C₂Mn₃ [R-3c, No. 167], (0001) slab, 8.8-Å-thick slab
functional: MS0
remark: doubtful: it includes the strain energy of another functional's geometry
γ_surf: 2.33 J m⁻²

BaIn₅Y₄ [P4/mmm, No. 123], (110) slab, 10.7-Å-thick slab
functional: r2SCAN+SOC
remark: doubtful: it includes the strain energy of another functional's geometry
γ_surf: 0.79 J m⁻²

F₆PdSb [Fm-3m, No. 225], (001) slab, 12.5-Å-thick slab
functional: r2SCAN+SOC
γ_surf: 0.11 J m⁻²

Ba₃Ge₂In₄ [C2/m, No. 12], (010) slab, 4.8-Å-thick slab
functional: DFT (PBEsol)
γ_surf: 0.68 J m⁻²

AgCuHf₂ [P4mm, No. 99], (110) slab, 9.4-Å-thick slab
functional: HSE06 hybrid DFT
remark: doubtful: it includes the strain energy of another functional's geometry
γ_surf: 1.82 J m⁻²

SSe₃Zn₄ [P3m1, No. 156], (11-20) slab, 9.8-Å-thick slab
functional: r2SCAN meta-GGA
γ_surf: 0.38 J m⁻²

GaHRbSb [P3m1, No. 156], (11-20) slab, 8.7-Å-thick slab
functional: HSE06 hybrid DFT
γ_surf: 0.36 J m⁻²

CoCu₂Ni [R3m, No. 160], (11-20) slab, 3.7-Å-thick slab
functional: PET-OMat-S (machine-learned potential)
γ_surf: 2.08 J m⁻²

Au₂KRb [Amm2, No. 38], (010) slab, 7.0-Å-thick slab
functional: DFT (PBEsol)
remark: doubtful: the cells may differ in a second way, such as a distortion that only some of them made, so their differences needn't come from the stated change
γ_surf: 0.36 J m⁻²

MoPt2SiGe2 [Pmc21], (110) surface, 9.9 Å film
functional: HISS
remark: doubtful: it includes the strain energy of another functional's geometry
γ_surf: 2.00 J m⁻²

Pd2Au5Ag2 [C2/m], (100) surface, 8.5 Å film
functional: EAM (force field)
γ_surf: 1.42 J m⁻²

Al₂Co₃Cu [P3m1, No. 156], (11-20) slab, 3.9-Å-thick slab
functional: DFT (PBEsol)
γ_surf: 2.06 J m⁻²

CaCoGe₂Ni [I-4m2, No. 119], (100) slab, 7.9-Å-thick slab
functional: r2SCAN+rVV10
remark: doubtful: it includes the strain energy of another functional's geometry
γ_surf: 1.64 J m⁻²

CGePb [P-3m1, No. 164], (11-20) slab, 3.9-Å-thick slab
functional: r2SCAN meta-GGA
γ_surf: 0.78 J m⁻²

Mo₄NbW₂ [Fmmm, No. 69], (110) slab, 5.1-Å-thick slab
functional: r2SCAN+SOC
remark: doubtful: it includes the strain energy of another functional's geometry
γ_surf: 3.23 J m⁻²

β-CNb₂ [P-31m, No. 162], (10-10) slab, 10.9-Å-thick slab
functional: rev-vdW-DF2
remark: doubtful: it includes the strain energy of another functional's geometry
γ_surf: 3.28 J m⁻²